paralaurionite (ClHOPb) by r2SCAN+rVV10 → quadrupole coupling size (Cl) 7.54 MHz, highest NQR line (Cl) 4.03 MHz